formula	space group	system	theory	remark	energy of substitution [eV]
cubic USi$_{3}$	Pm-3m, cubic	Sr at the U position (Sr$_{\mathrm{U}}$), 1 out of 8	DFT-r2SCAN	doubtful	2.70
cubic Ti$_{3}$HfCN$_{3}$	Pm-3m, cubic	Sn at the Hf position (Sn$_{\mathrm{Hf}}$), 1 out of 4	mBEEF	doubtful: it includes the strain energy of another functional's geometry	6.68
Ge3Si	Pmm2	P substituting for Ge (next to 4 Ge), 1 in 24	DFT-PBEsol	-	0.37
Cd3SnS4	P4/mmm	Sb substituting for S (next to 5 Cd and 1 Sn), 1 in 16	DFT (LDA)	doubtful: it includes the strain energy of another functional's geometry	1.92
Cd5Zn3S7Se	P3m1	I substituting for S (site 5 of 7), 1 in 21	DFT (LDA)	doubtful: it includes the strain energy of another functional's geometry	1.31
monoclinic Ca$_{6}$Mg$_{5}$Al	C2/m, monoclinic	Sn at the Mg position (Sn$_{\mathrm{Mg}}$) (site 1 of 3), 1 out of 10	DFT-r2SCAN	doubtful: it includes the strain energy of another functional's geometry	-1.44
monoclinic K$_{2}$AcBiSe$_{4}$	P2/m, monoclinic	Sr at the Ac position (Sr$_{\mathrm{Ac}}$), 1 out of 4	DFT-PBEsol	-	1.92
trigonal In$_{8}$TeS$_{2}$Se$_{5}$	P3m1, trigonal	P at the S position (P$_{\mathrm{S}}$) (site 1 of 2), 1 out of 6	PET-OMat-S+D3(BJ) (machine-learned potential)	-	1.62